Simulation summary

We ran OFR2 on Au substituting for Nb in 1T-NbS2 [P-3m1] (1 in 9) (remark: doubtful: it includes the strain energy of another functional's geometry) and found that its substitution energy is 4.5 eV.

When the (100) Ag₈Sb surface [I4/mmm] (17.4 Å slab) is calculated with GGA-PBEsol, the density of states within about 0.2 eV of the Fermi energy is 0.320 states/eV per atom.

We ran r²SCAN on a (110) film of Al₅CuPtCo (thickness: approx. 8 Å) and found that its calculated electronic band gap is 0.0 eV.

When Rh₂V [Pnma] is calculated with GGA-PBEsol, the Debye temperature from elastic constants is 382.2 K.

We ran r²SCAN on the (10-10) surface of AgMnSe2 [P-3m1] (13.0 Å film) and found that its WF is 5.5 eV.

We ran HSE on In₆Zr₅Hf [Immm] and found that its density of states within about 0.4 eV of the Fermi energy is 0.501 states/eV per atom.

We ran GGA-PBEsol on InZr₄Hf [P2/m] and found that its density of states within about 0.4 eV of the Fermi energy is 1.129 states/eV per atom, its Hill-averaged shear modulus G_H is 36.97 GPa, its aggregate Young's modulus Y (VRH) is 99.15 GPa, its VRH Poisson's ratio is 0.341, its longitudinal sound velocity v_l (polycrystalline) is 4.276 km/s and its polycrystalline transverse sound velocity is 2.100 km/s.

When La₈P₄Se₂S [C2/m] is calculated with r²SCAN, the polycrystalline transverse sound velocity is 2.693 km/s and the Debye temperature from elastic constants is 289.2 K.

When neutral Mo on the vanadium site (next to 6 S) in V₂Mo₂S₇Se [P3m1] (36 atoms per supercell, pure elements as reference) is calculated with rVV10, the formation energy is 0.3 eV.

We ran HSE on a neutral Al vacancy defect (site 3 of 3) in Al₆CuTi₇ [P2/m] (28 atoms per supercell, pure elements as reference) (remark: doubtful: it includes the strain energy of another functional's geometry) and found that its formation energy is 3.1 eV.

We ran r²SCAN on Mg2Cd2STe3 [Cm] and found that its mean atomic volume is 32 Å³/atom.

We ran EAM (force field) on Co4NiAl3 [Cmmm] (remark: doubtful: the cell and its end members may not have kept one structure) and found that its excess enthalpy over a mechanical mixture of Cmmm Co₅Al₃ and Cmmm Ni₅Al₃ is -14.19 meV atom⁻¹.

When the (101) GaZnZr₄ surface [P4/mcc] (8.2 Å slab) is calculated with r2SCAN+SOC (remark: doubtful: it includes the strain energy of another functional's geometry), the surface energy is 1.7 J/m².

We ran GGA-PBEsol on PdNi5Se8 [F-43m] and found that its density of states within about 0.4 eV of the Fermi energy is 0.597 states/eV per atom.

We ran HSE on a F substitutional on O in Pd₆AgYO₈ [Pm3̄] (1 out of 16) and found that its calculated maximum gap around the Fermi energy is 0.340 eV and its calculated E_LUMO − E_HOMO is 0.000 eV.

We ran HSE on the (001) surface of tetragonal YC2 [I4/mmm] (15.4 Å film) (remark: doubtful: it includes the strain energy of another functional's geometry) and found that its surface energy is 1.1 J/m².

When neutral Bi on the Cu site in BiCu₂Pd₉ [P4/mmm] (24 atoms per supercell, pure elements as reference) is calculated with r2SCAN+D3(BJ), the formation energy is -0.6 eV.

We ran HSE on a neutral In vacancy in Ti6PdIn [Pm-3] (32-atom cell) and found that its density of states within about 0.4 eV of the Fermi energy is 0.710 states/eV per atom.

When a neutral Sn vacancy defect (site 1 of 5) in Sn₅Cu₃Au₃Pd [Cm] (36 atoms per supercell, pure elements as reference) is calculated with r²SCAN (remark: doubtful: a label or description may not fit the structure that was computed), the formation energy is 1.3 eV.

When the (101̄0) V₃Ag₂S₆Se surface [P6̄2m] (4.7 Å slab) is calculated with r2SCAN+rVV10, the calculated electronic band gap is 0.0 eV.

We ran GGA-PBEsol on Cu substituting for Zn (3-fold site) in MgZn2WO6 [R3] (1 in 8) and found that its net magnetic moment of the simulation cell (spin only) is 1 μ_B and its largest local magnetic moment (spin contribution) is 0.532 μ_B.

We ran PET-OMat-S (machine-learned potential) on AgCu2Al4 [Fmm2] and found that its mean atomic volume is 15 Å³/atom.

We ran HSE on the (110) Zr₅C₂N₃ surface [I4/mmm] (6.9 Å slab) and found that its calculated electronic band gap is 0.0 eV.

When Bi₂ScLaO₆ [R3] is calculated with HSE, the calculated maximum gap around the Fermi energy is 4.283 eV and the calculated E_LUMO − E_HOMO is 4.283 eV.